Simulation summary

| crystal | space group | system | functional | remark | ¹¹⁵In isotropic hyperfine constant [MHz] | b(¹¹⁵In) (A∥ = a + 2b) [MHz] |
|---|---|---|---|---|---|---|
| bixbyite In2O3 | Ia-3 | Na on In's site, charge -1, spin 1/2, on the In site with 6 O at a mean 2.18 Å, about C1 symmetry, nucleus: In with 6 O at 2.13 to 2.25 Å, 2.22 Å from the atom with the most spin | HSE06 | this charge is never the stable one; the isotropic part lacks core polarization | -71.5 | -2.50 |
| ZnGaInO4 | P2/m | Li incorporated on the Zn sublattice, Ga and Zn ordered in rows, charge +1, spin 1, about C1 symmetry, nucleus: In with 6 O at 2.15 to 2.26 Å, 3.09 Å from the atom with the most spin | DD-PBE0 on HSE06 geometries | the isotropic part lacks core polarization | -18.5 | -0.39 |